Computed values

4H-SiC (P63mc), S on C's site next to interstitial H, 4H polytype, charge +1, Cs symmetry, local vibrational mode: the highest of 3, mainly a stretch of Si-H
functional: PBEsol at r2SCAN's lattice
harmonic wavenumber: 2057 cm-1

layered hexagonal (held flat) GaN with compensating vacancies on 4.17% of the cation sites and compensating vacancies on 4.17% of the N sites, Ga$_{46}$N$_{46}$ supercell, zero stress
functional: r2SCAN+rVV10
effective coordination number of Ga: 3.6
mean bond length of Ga: 1.940 Å
effective coordination number of N: 3.6
mean bond length of N: 1.940 Å

monoclinic P21/c HfO$_2$ with uncompensated V_O on 3.12% of the O sites, Hf$_{32}$O$_{62}$ supercell, zero stress
functional: LDA
remark: not checked against measurements
shortest edge of the pseudocubic cell: 5.043 Å
middle edge of the pseudocubic cell: 5.140 Å
longest edge of the pseudocubic cell: 5.203 Å

free-standing HfO$_2$ slab (parent phase: monoclinic P21/c, orientation: (010), cation layers: 6), biaxial strain ε = +1.5%, bare surfaces
functional: r2SCAN+rVV10
remark: not checked against measurements; the k-mesh can miss a band edge
electron affinity (from the bulk band edge, mean of both faces): 3.65 eV

MgO, As on the O site ($\mathrm{As_{O}}$), in the q = -1 charge state
functional: PBEsol
distance from As to Mg (the 6 nearest Mg): 2.28 Å
stretching force constant between As and Mg (the 6 nearest Mg): 11.2 eV/Å²

diamond cubic Si (Fd-3m), interstitial Be, net spin 1 μB at charge +1 and 0 μB at charge 0, in a metastable form at charge 0
functional: r2SCAN
remark: such energies were too low in their lab check
vertical emission energy if radiative (electron capture at charge +1): 0.09 eV
vertical photoionization energy (electron release from charge 0): 0.16 eV
vertical emission energy if radiative (hole capture at charge 0): 0.62 eV
vertical photoionization energy (hole release from charge +1): 0.69 eV

α-cristobalite SiO$_2$(101) surface with 4.9 single silanols/nm², etch step (*O)2HfF2 + HF(g) + H2O(g) → (*O)HfF3 + *OH + H2O(g) (HF breaking the Hf-O back bond, with H2O as the proton's relay; once the site has reacted with 1 HF; Hf in place of the reacting Si atom; the site also has a dative bond to *OH), A$_{cell}$ = 1.63 nm²
functional: rev-vdW-DF2//r2SCAN+rVV10
remark: not checked against measurements
co-adsorption energy of both molecules before reaction (negative if bound): -1.48 eV
reaction energy (from the separated reactants to the separated products): -0.49 eV
reaction energy (from the separated reactants to the adsorbed products, before desorption): -0.98 eV
desorption energy of the gaseous product: 0.49 eV

amorphous-phase InGaZnO$_4$, O atom (bonded to 3 Ga; to 1 In and 2 Ga without the defect; 3.70 Å from the defect) at an O vacancy holding one H (charge -1; as H on metal; the missing O was bonded to 3 In and 1 Ga; nearest metals Ga at 1.5 Å, Zn at 1.9 Å, Ga at 2.2 Å, Zn at 3.2 Å and Ga at 3.3 Å)
functional: LAK on r2SCAN geometries
remark: such values missed their lab check; a learned potential made the glass; metals trap two of the electrons, and in HSE06 such forms are almost never as stable as charge +1
quadrupole coupling C_Q of ¹⁷O: 4.30 MHz

reaction CH$_3$NC(CH$_3$)NCH* + O* → CH$_3$NC(CH$_3$)NC* + OH* on the Cu(111) surface
functional: RPBE//rev-vdW-DF2
remark: not checked against measurements
reaction energy (each species adsorbed separately): -0.63 eV

Ni (Fm$\bar{3}$m), adsorbed S* on the (111) facet, S in a mid-terrace hcp site on unreconstructed vicinal (332), coordinated to 3 terrace Ni, close-packed B-type steps (triangular microfacet), terrace width 11.3 Å, one S per 7.3 Å of step
functional: r2SCAN+rVV10 on rescaled PBEsol geometries
remark: not checked against measurements; a single point with large forces left, so relaxing it would change the energy
energy relative to its best terrace site: 0.07 eV

bare monoclinic ZrO2(-111), ordered monolayer of the amine C18H39N (R-NH2 → RNH2*, R = octadecyl), 4.51 molecules per nm², 2 per cell
functional: r2SCAN+rVV10 on rev-vdW-DF2 geometries
remark: this kind of calculation missed its lab check; such changes were mostly too negative
change in work function on coating (the step in the vacuum level, with no band bending): -2.45 eV

bare Ru(0001), reaction [C3H7O]* + Ru(EtCp)2 → EtCp* + [C3H7O]Ru(EtCp) (Ru(EtCp)2 = bis(ethylcyclopentadienyl)ruthenium) at a full inhibitor layer of isopropanol (bound by iPrOH → C3H7O* + ½ H2; 3.8 per nm²), 1.57 nm² cell
functional: optB88-vdW//r2SCAN+rVV10
remark: not checked against measurements; the separated products may be too high
reaction energy (from the separated reactants to the separated products): 2.00 eV

transition state of the gas-phase oxidative addition WCp2 + H2O → WHCp2(OH), triplet pathway
functional: ωB97X-D3(BJ)
O-H distance (breaking bond): 1.58 Å
O-H Mayer bond order (breaking bond): 0.23
W-O distance (forming bond): 2.62 Å
W-O Mayer bond order (forming bond): 0.39
W-H distance (forming bond): 1.74 Å
W-H Mayer bond order (forming bond): 0.67

S at the Σ7 (321)[-111] symmetric tilt grain boundary in fcc Ir, substituting for Ir, 3.62 solute atoms per nm²
functional: PBEsol with spin–orbit coupling + Landauer transport
remark: the same calculation in r2SCAN missed its lab check on pure metals' clean boundaries; the solute changed the boundary's structure; may not be converged
specific resistance added to the clean boundary's: 0.031 fΩ m²
specific resistance: 0.773 fΩ m²
mean electron reflection probability: 59.6 %
Landauer conductance per area: 0.7710 ×10¹⁵ S/m²

a free-standing (101) film of 6 cation layers cut from rutile (P42/mnm) TiO2, at -2% biaxial strain, bare
functional: HSE06 on r2SCAN+rVV10 geometries
remark: not checked against measurements; the k-mesh can miss a band edge
electron affinity (from the bulk band edge, mean of both faces): 4.29 eV

polar orthorhombic (Pca21) ZrO$_2$ with Al on 3.12% of the cation sites and Ta on 3.12% of the cation sites, zero external stress, random alloy modelled by one Zr$_{30}$AlTaO$_{64}$ SQS
functional: HSE06
remark: not checked against measurements
Hill bulk modulus: 196 GPa
Hill shear modulus: 103 GPa

the gas-phase dissociation GaEtCl⁺ → GaCl⁺ + C2H5
functional: ωB97M-V//ωB97X-D3(BJ)
remark: not checked against measurements
dissociation energy at 0 K: 3.71 eV

Pt2Si (I4/mmm), 0.2 at.% excess Pt
functional: r2SCAN + transition-state theory with r2SCAN vibrations
remark: this method missed its lab check on diffusion in compounds; a lower path may exist
Arrhenius activation energy at 300 °C of the net-transport (not tracer) diffusivity of Pt (in the basal plane): 2.95 eV
log10 of the net-transport (not tracer) diffusivity of Pt in cm²/s at 100 °C (in the basal plane): -40.5
log10 of the net-transport (not tracer) diffusivity of Pt in cm²/s at 300 °C (in the basal plane): -27.1
log10 of the net-transport (not tracer) diffusivity of Pt in cm²/s at 400 °C (in the basal plane): -23.2
prefactor of the net-transport (not tracer) diffusivity of Pt (in the basal plane): 0.07 cm²/s
activation volume of the net-transport (not tracer) diffusivity of Pt (in the basal plane): 0.74 atomic volumes

gas-phase dissociative electron attachment e⁻ + InMe2(dmae) → InMe2⁻ + dmae, dmae: 2-dimethylaminoethoxo
functional: r2SCAN-D4//ωB97X-D3(BJ)
remark: not checked against measurements
thermochemical threshold energy at 0 K: 2.47 eV

reaction Mo((CH3)3CN)2Cl2* → Mo((CH3)3CN)2Cl* + Cl* on Mo(110)
functional: harmonic transition-state theory on optB88-vdW//rev-vdW-DF2
remark: the same calculation in rev-vdW-DF2 missed its lab check on barriers; it probably has a faster way to split; an earlier saddle may be higher
log10 of the forward rate constant in s⁻¹ (200 °C): 10.0
log10 of the forward rate constant in s⁻¹ (300 °C): 10.3
log10 of the forward rate constant in s⁻¹ (400 °C): 10.6
log10 of the backward rate constant in s⁻¹ (300 °C, per site at unit coverages): 9.2
log10 of the reaction probability per collision from the gas (300 °C): 0.0

clean RuAl(110) slab, C atom (bonded to 3 F and C) of intact adsorbed CF3COOH, at a coverage of 1.00/nm²
functional: RPBE ΔSCF on r2SCAN+rVV10 geometries
remark: its lab check passed, but had no case like this
core-level C 1s binding energy (from the Fermi level, calibrated to one measured line): 291.48 eV

(benzene)(1,3-cyclohexadiene)ruthenium adsorbed on amorphous Al2O3 with 7.2 OH per nm², not dissociated, surface concentration 0.90E14 cm-2
functional: r2SCAN+rVV10
remark: not checked against measurements; one small patch, and a learned potential made the glass; the surface is metastable, as it has a lower form
adsorption energy (negative if bound): -0.99 eV

zircon-type HfSiO$_4$, Si vacancy ($\mathrm{V_{Si}}$), total magnetic moment 1 μB for q = -3 and 0 μB for q = -4, metastable configuration at q = -4
functional: r2SCAN
remark: one charge is never the lowest (negative U); such values missed their lab check
relaxation energy (charge -3, from the geometry of charge -4): 0.99 eV
Huang Rhys factor (charge -3, from the geometry of charge -4): 34
effective phonon energy (charge -3, along the -3/-4 configuration coordinate): 22 meV
relaxation energy (charge -4, from the geometry of charge -3): 1.51 eV
Huang Rhys factor (charge -4, from the geometry of charge -3): 54
effective phonon energy (charge -4, along the -3/-4 configuration coordinate): 24 meV

AlMeCl2 adsorbed on bare NiSi(010), in the setting Pnma, whose b is the shortest axis, coverage 0.89 per nm², reacted: split into AlCl2 (on Ni and Si) and CH3 (on Si), 1 Al-C bond opened
functional: r2SCAN+rVV10
remark: not checked against measurements; the thin slab distorts; counts from the monomer, though the vapour can be largely dimers; the surface is metastable, as it has a lower form; other products may be lower
reactive adsorption energy from the gas (negative if exothermic): -2.49 eV

TiTaN$_2$ (I4$_1$/amd), Li interstitial migration, ordered phase of the alloy
functional: optB86b-vdW on r2SCAN geometries
remark: not checked against measurements
migration barrier (in all three dimensions): 1.26 eV
solution energy at the highest saddle (against bulk Li): 5.12 eV

amorphous Ga-Zn mixed oxide with a molar Ga-to-Zn ratio of 2:1, O atom (bonded to 1 Ga and 2 Zn; 3.27 Å from the defect) at an O vacancy holding one H (charge +1; as H on metal; the missing O was bonded to 3 Ga; nearest metals Ga at 1.8 Å, Ga at 2.0 Å, Ga at 2.3 Å, Ga at 3.3 Å and Zn at 3.4 Å)
functional: LAK on r2SCAN geometries
remark: such values missed their lab check; a learned potential made the glass
quadrupole coupling C_Q of ¹⁷O: -3.76 MHz

Li$_2$ZnSi (P6$_3$/mmc), cell and coordinates from the r²SCAN meta-GGA
functional: r2SCAN
ballistic conductance per area (across the (0001) plane): 0.0720 ×10¹⁵ S/m²
ballistic conductance per area (across the (10-10) plane): 0.204 ×10¹⁵ S/m²
ballistic conductance per area (across the (11-20) plane): 0.204 ×10¹⁵ S/m²
ballistic conductance per area (across the (10-11) plane): 0.191 ×10¹⁵ S/m²

Ni$_2$Si (Pnma), Co on the Ni site ($\mathrm{Co_{Ni}}$), Wyckoff 4c site of Ni, shortest interatomic distance 2.32 Å (to Si)
functional: r2SCAN + defect scattering theory
remark: not checked against measurements
residual resistivity in the dilute limit (averaged over directions): 5.32 μΩ cm per at.%
residual resistivity in the dilute limit (along a): 5.65 μΩ cm per at.%
residual resistivity in the dilute limit (along b): 4.80 μΩ cm per at.%
residual resistivity in the dilute limit (along c): 5.51 μΩ cm per at.%

the aqueous reaction HF + Sc(OH)2(OScF2(H2O))(H2O) → ScF3(H2O) + Sc(OH)3(H2O), undissociated molecules at 1 mol/L in pure water, no explicit solvent
functional: PBE0-D3(BJ)/SMD//B3LYP-D4
remark: checked against only a few measurements; the continuum hydrates HF too weakly
Gibbs energy of reaction at 25 °C: -23.0 kJ/mol

aqueous cleavage of the B-O bond of B(OH)2-OPO(OH)2 (a cluster model of borophosphosilicate glass) by water, extra explicit H2O: 3, medium: pure water, mechanism: associative
functional: r2SCAN-D4/SMD//B3LYP-D4
remark: this method missed its lab check
Gibbs energy of the reactant complex relative to the separated reactants (25 °C): -22.3 kJ/mol
Gibbs energy of the first transition state relative to the separated reactants (B-O forms, 25 °C): 5.6 kJ/mol
Gibbs energy of the first intermediate relative to the separated reactants (adduct, 25 °C): -6.7 kJ/mol
Gibbs energy of the second intermediate relative to the separated reactants (adduct, 25 °C): -11.3 kJ/mol
Gibbs energy of the third transition state relative to the separated reactants (B-O breaks, 25 °C): -2.0 kJ/mol
Gibbs energy of the product complex relative to the separated reactants (25 °C): -37.1 kJ/mol

breaking of the B–F bond in aqueous [B(OH)$_3$-F]⁻ by the OH⁻ ion, 3 additional explicit water molecules, 1 M etchant, dissociative pathway
functional: PBE0-D3(BJ)/SMD//B3LYP-D4
remark: this method missed its lab check; the change with temperature is unreliable; continuum solvation is poor at so high a charge
log10 of the Eyring rate per bond in s⁻¹ (80 °C, 1 mol/L of etchant): 2.9

reaction CH$_3$NCH$_2$* + O* → CH$_3$NCH* + OH* on the W(110) surface
functional: rev-vdW-DF2
remark: not checked against measurements
reaction energy (each species adsorbed separately): 0.58 eV